First-principles data

Crystal; Symmetry; System; Method; Result
ordered Zr₀.₅Ti₀.₅N (001); Pmmn, No. 59; 12.4 Å film; PBEsol; E_vac − E_F 3.00 eV
fcc silver (001); -; 10.1 Å film; PBE; DOS within ~0.2 eV of E_F 0.243 states/eV per atom
intermetallic TaCo₂Al (110); P4/mmm, No. 123; 7.9 Å film; PET-OMAD-S (machine-learned potential); specific surface energy 2.45 J/m2
intermetallic AgCuAl; P3m1, No. 156; neutral point defect V(Cu), 27-atom cell, from the pure elements; PET-MAD-S 1.6 (machine-learned potential); formation enthalpy 0.73 eV